{"formula": "Sr2Ca2NiCo3", "sg": "Pmm2", "case": "1 + 1 superlattice", "xc": "MACE-MPA-0 (machine-learned potential)", "θ_D^el [K]": 254.0}
{"formula": "CMoV", "sg": "P3m1", "case": "superlattice with a 1 + 1 repeat", "xc": "PET-MAD-S 1.6 (machine-learned potential)", "θ_D^el [K]": 587.2}
{"formula": "GdLaO8Ta2", "sg": "P2", "case": "superlattice with a 1 + 1 repeat", "xc": "MACE-MPA-0 (machine-learned potential)", "θ_D^el [K]": 376.5}
{"formula": "BaCsSb", "sg": "P4/nmm", "xc": "DFT (PBEsol)", "θ_D^el [K]": 98.60}
{"formula": "Li4ReS6W", "sg": "R-3", "case": "superlattice with a 1 + 1 repeat", "xc": "PET-OMat-S (machine-learned potential)", "θ_D^el [K]": 436.9}
{"formula": "ZrHfCrSe", "sg": "Amm2", "case": "1 + 1 superlattice", "xc": "MACE-MPA-0 (machine-learned potential)", "θ_D^el [K]": 260.9}
{"formula": "Co2GeIr2Si", "sg": "P4mm", "case": "superlattice with a 1 + 1 repeat", "xc": "PET-OMat-S (machine-learned potential)", "θ_D^el [K]": 307.5}
{"formula": "B3MoV", "sg": "Amm2", "case": "superlattice with a 1 + 1 repeat", "xc": "MACE-MPA-0 (machine-learned potential)", "θ_D^el [K]": 915.2}
{"formula": "TaNbWAl", "sg": "P4mm", "case": "1 + 1 superlattice", "xc": "PET-MAD-S 1.6 (machine-learned potential)", "θ_D^el [K]": 325.6}
{"formula": "MgCd2Al", "sg": "Cmcm", "xc": "PET-OMAD-S (machine-learned potential)", "θ_D^el [K]": 171.7}
{"formula": "Si2SnGe", "sg": "P-4m2", "case": "3 + 3 superlattice", "xc": "DFT (PBEsol)", "θ_D^el [K]": 363.0}
{"formula": "AgAl", "sg": "P-3m1", "case": "superlattice with a 2 + 2 repeat", "xc": "r2SCAN meta-GGA", "θ_D^el [K]": 274.9}